DFT results

| crystal | space group | case | theory | result |
|---|---|---|---|---|
| YCuSnS₃ | Ama2 | - | HSE06 hybrid DFT | calculated band gap 2.00 eV |
| BaNa2HfSe3S | Cm | - | r2SCAN meta-GGA | hole effective mass (harmonic mean over directions) 0.985 m0; shear modulus (VRH average) 11.00 GPa; Hill-averaged Young's modulus 28.65 GPa; isotropic Poisson ratio (VRH) 0.302; polycrystalline longitudinal elastic wave velocity vl 2.878 km s⁻¹ |
| In₂AlN₃ | P3m1 | (0001)-plane biaxial strain: -1% | DFT (PBEsol) | calculated Eg (direct) 0.284 eV |
| B₅P₃AsSb | R3m | - | GFN1-xTB (tight binding) | me* 0.43 m0 |
| Pd₇Al | Fm3̄m | fixed Ag₇Al cell | HSE06 hybrid DFT | calculated band gap 0.00 eV |
| Mg₂TeSe | P4/mmm | - | DFT (PBEsol) | highest zone-center phonon frequency of the computed cell 246.5 cm^-1; mixing energy relative to MgSe and MgTe in the Fm3̄m structure 53.66 meV atom⁻¹ |
| Na4Be4AsP3 | I4mm | - | DFT (PBEsol) | total (electronic + ionic) dielectric constant 12.9 |
| HfZrTa2Si2 | Cm | - | rMS-RPBEl | cell volume per atom 17.3 A^3/atom |